First-principles data

A neutral phosphorus-on-arsenic antisite defect in orthorhombic Al3PAsSb in #21 (72-atom simulation cell, with respect to the elemental phases) was studied in r²SCAN+rVV10 (remark: doubtful: it includes the strain energy of another functional's geometry), where its E_f equals -0.13 eV.

A (010) slab of orthorhombic TiRu6Al5 in #65 (d_slab = 6.3 Å) was studied in HSE (remark: doubtful: it includes the strain energy of another functional's geometry), where its E_surf equals 2.41 J m-2.

Within r²SCAN, Au substituting for Zn (site 2 of 3) in BaZn5 in Cmcm (1 in 20) is found to have an a-axis length of 10.77 Å, a unit cell dimension b of 8.334 Å, a c of 5.308 Å, a mean distance between the dopant and its 8 nearest neighbours of 2.670 Å and a lattice volume change on a per-atom basis of 1.068 %.

A (100) slab of tetragonal ordered In0.25Ga0.75N in #121 (d_slab = 6.9 Å) was studied in HISS, where its VBM depth below vacuum equals 5.84 eV.